Computed values

- isolated Mn_ad on Cu(110) (biaxial tension, ε = 3%): transition-state theory on PBEsol with r2SCAN+rVV10's prefactor (remark: not checked against measurements; the adatom is metastable, as it's lower once it enters or rearranges the surface; only a scale, as the barrier is under 3 kT) rate per path of hopping in the easiest direction (400 °C) 1.7e+11 s⁻¹
- one Mg adatom on adsorbate-free wurtzite ZnO(10-10): transition-state theory on HSE06//r2SCAN+rVV10 with r2SCAN+rVV10's prefactor (remark: the same calculation in r2SCAN+rVV10 missed its lab check on barriers; the adatom is metastable, as it's lower once it enters or rearranges the surface; only a scale, as the barrier is under 3 kT) rate per path of hopping in the easiest direction (250 °C) 4.1e+11 s⁻¹, rate per path of hopping in the easiest direction (400 °C) 7.4e+11 s⁻¹
- adsorbed Co monomer on a pseudomorphic Pd double layer on Mo(110): transition-state theory on r2SCAN+rVV10 (remark: not checked against measurements; probably depends on the cell's size; the added element's arrangement is assumed) rate per path of hopping in the easiest direction (25 °C) 58 s⁻¹, rate per path of hopping in the easiest direction (100 °C) 8600 s⁻¹, rate per path of hopping in the easiest direction (250 °C) 2.6e+06 s⁻¹, rate per path of hopping in the easiest direction (400 °C) 6.1e+07 s⁻¹
- single tin adatom on a bare MgO(100) surface: transition-state theory on rev-vdW-DF2 with r2SCAN+rVV10's prefactor (remark: the same calculation in r2SCAN+rVV10 missed its lab check on barriers; assumes that the spin changes freely along the path) rate per path of hopping in the easiest direction (25 °C) 180 s⁻¹, rate per path of hopping in the easiest direction (100 °C) 17000 s⁻¹, rate per path of hopping in the easiest direction (250 °C) 2.9e+06 s⁻¹, rate per path of hopping in the easiest direction (400 °C) 5.1e+07 s⁻¹
- individual V atom on the (100) surface of Ir: transition-state theory on RPBE with r2SCAN+rVV10's prefactor (remark: the same calculation in r2SCAN+rVV10 missed its lab check on barriers) rate per path of hopping in the easiest direction (25 °C) 6.2e-05 s⁻¹, rate per path of hopping in the easiest direction (100 °C) 0.16 s⁻¹, rate per path of hopping in the easiest direction (250 °C) 1200 s⁻¹, rate per path of hopping in the easiest direction (400 °C) 170000 s⁻¹
- individual Os atom on the (10-10) surface of Ru: transition-state theory on r2SCAN+rVV10 with PBEsol's prefactor (remark: this method missed its lab check on barriers; functionals disagree on its spin; the slab's magnetism may be an artefact) rate per path of hopping in the easiest direction (25 °C) 76 s⁻¹, rate per path of hopping in the easiest direction (100 °C) 10000 s⁻¹, rate per path of hopping in the easiest direction (250 °C) 2.7e+06 s⁻¹, rate per path of hopping in the easiest direction (400 °C) 6e+07 s⁻¹
- individual Au atom on the (0001) surface of Zr: transition-state theory on RPBE with PBEsol's prefactor (remark: the same calculation in r2SCAN+rVV10 missed its lab check on barriers; the program warned about an electronic state; the slab's magnetism may be an artefact; only a scale, as the barrier is under 3 kT) rate per path of hopping in the easiest direction (400 °C) 1.3e+11 s⁻¹
- single Bi adatom on clean NiSi(010) (Pnma setting with b as the shortest axis): transition-state theory on rev-vdW-DF2 with r2SCAN+rVV10's prefactor (remark: the same calculation in r2SCAN+rVV10 missed its lab check on barriers; probably depends on the cell's size; the thin slab distorts; the surface is metastable, as it has a lower form) rate per path of hopping in the easiest direction (25 °C) 42000 s⁻¹, rate per path of hopping in the easiest direction (100 °C) 1.4e+06 s⁻¹, rate per path of hopping in the easiest direction (250 °C) 7.1e+07 s⁻¹, rate per path of hopping in the easiest direction (400 °C) 6.4e+08 s⁻¹
- H/1T-SnS2 monolayer (single adatom): transition-state theory on PBEsol with r2SCAN+rVV10's prefactor (remark: the same calculation in r2SCAN+rVV10 missed its lab check on barriers) rate per path of hopping in the easiest direction (25 °C) 4e+09 s⁻¹, rate per path of hopping in the easiest direction (100 °C) 1.8e+10 s⁻¹, rate per path of hopping in the easiest direction (250 °C) 1.1e+11 s⁻¹, rate per path of hopping in the easiest direction (400 °C) 3e+11 s⁻¹
- isolated Hf adatom on TiN(111) with O adsorbed at full coverage on the would-be N sites of the next layer: transition-state theory on r2SCAN+rVV10 (remark: this method missed its lab check on barriers; an idealized termination; the prefactor is assumed, and may be tenfold off) rate per path of hopping in the easiest direction (25 °C) 1.2e-08 s⁻¹, rate per path of hopping in the easiest direction (100 °C) 0.00022 s⁻¹, rate per path of hopping in the easiest direction (250 °C) 17 s⁻¹, rate per path of hopping in the easiest direction (400 °C) 9500 s⁻¹
- single Bi adatom on F-terminated Si(111) (one F per surface Si atom): transition-state theory on HSE06//r2SCAN+rVV10 (remark: the same calculation in r2SCAN+rVV10 missed its lab check on barriers; the adatom is metastable, as it's lower once it enters or rearranges the surface; an idealized termination; the prefactor is assumed, and may be tenfold off; only a scale, as the barrier is under 3 kT) rate per path of hopping in the easiest direction (25 °C) 6e+12 s⁻¹, rate per path of hopping in the easiest direction (100 °C) 7.5e+12 s⁻¹, rate per path of hopping in the easiest direction (250 °C) 1.1e+13 s⁻¹, rate per path of hopping in the easiest direction (400 °C) 1.4e+13 s⁻¹
- Zn_1 on monolayer MoSe2: transition-state theory on PBEsol with r2SCAN+rVV10's prefactor (remark: the same calculation in r2SCAN+rVV10 missed its lab check on barriers; only a scale, as the barrier is under 3 kT) rate per path of hopping in the easiest direction (25 °C) 1.4e+11 s⁻¹, rate per path of hopping in the easiest direction (100 °C) 2e+11 s⁻¹, rate per path of hopping in the easiest direction (250 °C) 3.1e+11 s⁻¹, rate per path of hopping in the easiest direction (400 °C) 3.9e+11 s⁻¹